With r2SCAN meta-GGA, we obtain for the (100) surface of LaPtPdAl2 (P4/nmm) (4.4 Å film) an average nearest-neighbour interatomic distance of 2.556 angstrom, a film thickness (nucleus to nucleus) of 3.176 angstrom and a minimum interatomic distance of 2.427 angstrom.
Calculations on a two-dimensional (2D) nanosheet of TiSn$_{2}$Se$_{6}$ (#12) (2-layer slab) with r2SCAN+D3(BJ) yield an average nearest-neighbour interatomic distance of 2.632 angstrom, a thickness d from the bottommost to the topmost atom of 9.427 angstrom and an average layer-to-layer distance of 6.183 angstrom.
With r2SCAN meta-GGA, we obtain for Sc$_{5}$Sb$_{4}$S(110) (#139) (11.4 Å thick film) an average nearest-neighbour interatomic distance of 2.765 angstrom, a film thickness (nucleus to nucleus) of 9.136 angstrom and a minimum interatomic distance of 2.532 angstrom.
With r2SCAN meta-GGA, we obtain for La$_{2}$AuGe(110) (#225) (7.9 Å thick film) an average nearest-neighbour interatomic distance of 3.191 angstrom, a film thickness (nucleus to nucleus) of 5.361 angstrom and a minimum interatomic distance of 3.114 angstrom.
With DFT (PBEsol), we obtain for γ-nickel(110) (3.7 Å thick film) an average nearest-neighbour interatomic distance of 2.320 angstrom, a film thickness (nucleus to nucleus) of 2.276 angstrom and a minimum interatomic distance of 2.276 angstrom.
Calculations on YAgSe$_{2}$(11$\bar{2}$0) (#164) (16.1 Å thick film) with HSE06 hybrid DFT yield an average nearest-neighbour interatomic distance of 2.741 angstrom, a film thickness (nucleus to nucleus) of 14.73 angstrom and a minimum interatomic distance of 2.595 angstrom.
Calculations on Sc$_{2}$IrO$_{6}$(001) (#136) (18.7 Å thick film) with r2SCAN meta-GGA yield an average nearest-neighbour interatomic distance of 1.944 angstrom, a film thickness (nucleus to nucleus) of 16.93 angstrom and a minimum interatomic distance of 1.884 angstrom.
Calculations on CaNiRuGe$_{2}$(100) (#119) (8.0 Å thick film) with r2SCAN meta-GGA yield an average nearest-neighbour interatomic distance of 2.489 angstrom, a film thickness (nucleus to nucleus) of 6.442 angstrom and a minimum interatomic distance of 2.296 angstrom.